| compound | space group | case | functional | volume [Å³ per atom] |
|---|---|---|---|---|
| CFeY | Imma | - | DFT-r2SCAN | 16 |
| SiSn2Te6 | P-31m | - | r2SCAN+rVV10 | 31 |
| Ge3In2N4 | C2/m | no spin | DFT-r2SCAN | 15 |
| La2Sb4Sr3 | P4_12_12 | - | DFT-r2SCAN | 35 |
| SiB2O5 | P3121 | no spin | r2SCAN+rVV10 | 11 |
| B2Y3 | P-6m2 | - | DFT-r2SCAN | 20 |
| CuCd3O4 | P-4m2 | - | r2SCAN+U | 14 |
| InN3SiSn | P6_3 | - | r2SCAN+rVV10 | 16 |